We ran HSE06+D3 on rhombohedral S in R-3 (at p = 1 GPa) and found that its theoretical E$_{g}$^dir is 3.305 eV.
We ran hybrid DFT (HSE06) on Sc4Al3N7 in R3m and found that its theoretical E$_{g}$^dir is 2.547 eV and its hole effective mass m$_{h}$* harmonically averaged over directions is 0.449 mₑ.
We ran HSE06+D3 on C$_{4}$H$_{7}$N$_{3}$Te$_{2}$ in P2$_{1}$/c (remark: doubtful: the cells may differ in a second way, such as a distortion that only some of them made, so their differences needn't come from the stated change) and found that its theoretical E$_{g}$^dir is 1.389 eV and its hole effective mass m$_{h}$* harmonically averaged over directions is 1.145 mₑ.
When B$_{4}$P$_{3}$As in P3m1 (shear strain of +1.2% between the [11-20] and [1-100] directions) is calculated with r2SCANh, the theoretical E$_{g}$^dir is 3.118 eV.